Compound & System & Method & Remark & Result \\
\hline
a free-standing (101) film of 8 cation layers cut from tetragonal (P42/nmc) ZrO2 & indexed on a 3.6 × 3.6 × 5.2 Å cell, in-plane lattice relaxed, with areas as cut, bare & r2SCAN+rVV10 & the same calculation in HSE06 missed its lab check; the k-mesh can miss a band edge & average bulk-referenced IP of the two surfaces 7.64 eV \\
slab model of the orthorhombic Pca21 Hf0.5Zr0.5O2 (010) surface (free-standing, 6 cation layers) & peroxo species formed by adding 2 O to each surface of a 27 Å² cell, c-axis polarization, Hf and Zr occupying alternate cation planes & HSE06 on r2SCAN+rVV10 geometries & not checked against measurements; the k-mesh can miss a band edge & ionization energy averaged over both surfaces 8.80 eV; average electron affinity (EA) of the top and bottom surfaces 4.63 eV; calculated energy band gap (counting any surface states) 4.2 eV \\
unsupported (101) nanosheet comprising 6 cationic layers of t-ZrO2 (P42/nmc) & Miller indices based on a 3.6 × 3.6 × 5.2 Å unit cell, unpassivated, 2 Al_Zr + 1 V_O per 45 Å² cell, Al in the surface cation layer & one-shot HSE06 on r2SCAN+rVV10 orbitals and geometries & not checked against measurements; the k-mesh can miss a band edge & ionization potential (IP) at the face nearest the dopants 7.96 eV; ionisation energy of the far face 7.89 eV; electron affinity χ on the dopant side 2.47 eV; electron affinity E_ea of the film face away from the dopants 2.39 eV; calculated energy band gap (counting any surface states) 5.5 eV \\
unsupported 6-cation-layer HfO2 (010) slab cleaved from the monoclinic P21/c phase & surface loading of 3 H2O for every 26 Å² of each face & r2SCAN+rVV10 & not checked against measurements; some molecules are loosely bound and turn easily; sensitive to the arrangement of H; the k-mesh can miss a band edge & ionization energy averaged over both surfaces 5.79 eV; average electron affinity (EA) of the top and bottom surfaces 1.07 eV; calculated energy band gap (counting any surface states) 4.7 eV \\